Simulation summary

crystal; space group; case; theory; average Mössbauer isomer shift (IS) referenced to InSb [mm/s]
V₃Sb₄; C2/m; 121Sb Mössbauer parameters; r²SCAN; 0.01
Ti₁₀Sb₇; P3̄1m; 121Sb Mössbauer parameters; r²SCAN; 1.83
Sb₄Te₃Se₃; Cm; 121Sb Mössbauer parameters; r2SCAN+rVV10; -6.67
VSb2Se4; C2/m; 121Sb Mössbauer spectrum; r2SCAN+rVV10; -5.93
Sr₃SbO₆; R3̄; 121Sb Mössbauer parameters; r²SCAN; 8.18
CrSb₂Se₄; C2/m; 121Sb Mössbauer parameters; r2SCAN+rVV10; -6.16
Ba₃Sc₂Sb₄; C2/m; 121Sb Mössbauer parameters; r2SCAN+rVV10; 1.01
La₈Sb₄AsTe₃; R3̄m; 121Sb Mössbauer parameters; r2SCAN+rVV10; 1.16
Sr₂IrPt₃Sb₄; P4̄m2; 121Sb Mössbauer parameters; r²SCAN; 0.83
Pd4SnSb3; Imm2; 121Sb Mössbauer spectrum; r²SCAN; -0.31
CrV3Sb2(PO4)6; P1; 121Sb Mössbauer spectrum; r²SCAN; -9.16
CrSb3(PO4)6; R3; 121Sb Mössbauer spectrum; r²SCAN; 10.06
Sb₃AsS₆; Cmc2₁; 121Sb Mössbauer parameters; r2SCAN+rVV10; -5.40
Sr₂Rh₃IrSb₄; P4̄m2; 121Sb Mössbauer parameters; r²SCAN; 1.60
Ca3Pd2Sb2; Pbcm; 121Sb Mössbauer spectrum; r²SCAN; 1.95
ScRuSb₂; P4/nmm; 121Sb Mössbauer parameters; r²SCAN; -0.26
BaCaCuSb2; Cmc21; 121Sb Mössbauer spectrum; r2SCAN+rVV10; 0.92
La₃Rh₄Sb₄; Immm; 121Sb Mössbauer parameters; r²SCAN; 1.76
Sr₂Ir₃CuSb₄; P4̄m2; 121Sb Mössbauer parameters; r²SCAN; 1.85
Y₄ZrSb₅; I4/m; 121Sb Mössbauer parameters; r2SCAN+rVV10; 1.50
La₄Sb₃Te; P2/c; 121Sb Mössbauer parameters; r2SCAN+rVV10; 1.13
Ca3Ag2Zn2Sb4; P-3m1; 121Sb Mössbauer spectrum; r2SCAN+rVV10; 1.50
Sc₆Sb₃As₂Se; C2/m; 121Sb Mössbauer parameters; r²SCAN; 1.34
Rb2Al2Sb3; C2/m; 121Sb Mössbauer spectrum; r2SCAN+rVV10; 0.33
LaCoSb₂; I4/mmm; 121Sb Mössbauer parameters; r²SCAN; 0.15
Sr₂Ir₃PdSb₄; P4̄m2; 121Sb Mössbauer parameters; r²SCAN; 1.85
Sb₈Se₃S₉; P1̄; 121Sb Mössbauer parameters; r2SCAN+rVV10; -6.14
Bi₂Sb₃; Cm; 121Sb Mössbauer parameters; r2SCAN+rVV10; -2.24
HfNbGe₂Sb₂; P4mm; 121Sb Mössbauer parameters; r²SCAN; 0.60
Ba2Sb4SiS10; P42/mbc; 121Sb Mössbauer spectrum; r2SCAN+rVV10; -5.31
Ba₂Sb₂Se₅; P2₁; 121Sb Mössbauer parameters; r2SCAN+rVV10; -3.91
La4Cu5Sb8; P4mm; 121Sb Mössbauer spectrum; r²SCAN; 0.21